First-principles data

Formula; Symmetry; Case; Method; Surface energy [J/m²]
ZrSnO4; I41/a; (105) surface; r2SCAN+rVV10; 1.7
Ti3Zn3N (100); Fd-3m; -; r2SCAN+rVV10; 2.4
TiCu3Zn (151); Cmcm; -; DFT (r2SCAN); 1.8
ScTi5N6; C2/m; (131) surface; r2SCAN+rVV10; 1.8
AgSbN2 (103); I-42d; -; DFT (r2SCAN); 0.8
In8As7P (331); F-43m; -; r2SCAN+rVV10; 0.9
Co4Be3Ge (111); P4/mmm; no spin; r2SCAN+rVV10; 3.1
Ta11PdSi24 (11-1); C2; -; DFT (r2SCAN); 1.8
HfNbGe (112); Pnma; -; DFT (r2SCAN); 2.2
Er7Ni2Te2 (001); Imm2; no spin; r2SCAN+rVV10; 1.1
NaAgGeO3 (001); P212121; -; DFT (r2SCAN); 0.6
La5Ge4; Pnma; (011) surface; DFT (r2SCAN); 1.0
Ga2Te5 (20-1); C2/m; -; r2SCAN+rVV10; 0.1
ScMoSi; P-62m; (21-31) surface; DFT (r2SCAN); 2.1
GeAs4Te7 (10-13); P-3m1; -; r2SCAN+rVV10; 0.4
Mg14Ag13 (110); Pm-3m; -; DFT (r2SCAN); 0.9